Formula, Space group, Theory, Interband ε_2 averaged over 800–2500 nm
Zr3RhAu2Al3, P-62m, r2SCAN, 32
YTiRuSi2, I-4m2, r2SCAN, 28